* cubic Al8SbAs7 (F-43m, No. 216), point defect Ag_Al, ordered alloy, 16e site, 4 As neighbours at a mean 2.48 Å: DD-RSH-CAM distance from the Ag atom to its nearest neighbour, As (charge 0) 2.56 Å, displacement of the Ag atom from the lattice site (charge 0) 0.03 Å, distance from the Ag atom to its nearest neighbour, As (charge -1) 2.57 Å, displacement of the Ag atom from the lattice site (charge -1) 0.02 Å, distance from the Ag atom to its nearest neighbour, As (charge -2) 2.56 Å, displacement of the Ag atom from the lattice site (charge -2) 0.04 Å